DFT results

## MnFeCo2Ge2 (P2_1/c, no. 14), superlattice period 2 + 2
r2SCAN meta-GGA results
reflectance at 589 nm: 55.62 %
refractive index at 589 nm: 3.058
extinction coefficient at 589 nm: 3.331
refractive index at 193 nm: 1.795
extinction coefficient at 193 nm: 1.999

## BiSbTe2Se2 (Cm, no. 8), superlattice period 1 + 1
B1WC results
computed band gap: 1.07 eV

## YCu2Ni2In (P-4m2, no. 115), superlattice period 2 + 2
vdW-DF-cx results
remark: doubtful: it includes the strain energy of another functional's geometry
energy of formation: -0.35 eV per atom

## Y2Ag2SiGe (P-6m2, no. 187), superlattice period 1 + 1
r2SCAN+SOC results
volume: 21.0 Å³ per atom

## CsGeClBr2 (P4mm, no. 99)
r2SCAN meta-GGA results
mean electron mass: 0.12 electron masses

## MoWFe2Pt4 (P4/mmm, no. 123), superlattice period 1 + 1
AM05 results
density of states within about 0.4 eV of the Fermi level: 0.715 states/eV per atom
spin polarisation near the Fermi level: -29.03 %
largest spin moment on one atom: 2.904 μB

## Sr2H2O2ClBr (P3m1)
DFT-LDA results
energy of formation: -2.47 eV per atom

## TiPtIn (P6_3/mmc, no. 194)
r2SCAN meta-GGA results
density of states within about 0.4 eV of the Fermi level: 0.681 states/eV per atom

## ZrRu2SiGe (Pmmn, no. 59), superlattice period 2 + 2
HSE06 hybrid DFT results
computed band gap: 0.00 eV

## Ba2Sr3Pt (Immm, no. 71)
DFT (PBEsol) results
density of states within about 0.4 eV of the Fermi level: 1.010 states/eV per atom

## purple plague (AuAl2) (Fm-3m)
HSEsol results
computed band gap: 0.00 eV
measured: band gap = 0 eV (a metal, no gap)

## SrCaMgGa7 (Pmm2, no. 25), superlattice period 1 + 1
r2SCAN meta-GGA results
density: 5.115 g/cm³
mean distance to the nearest neighbour: 2.710 Å
lattice constant a: 4.322 Å
lattice constant b: 4.366 Å
lattice constant c: 11.01 Å
mean distance from Sr to its 16 nearest neighbours: 3.425 Å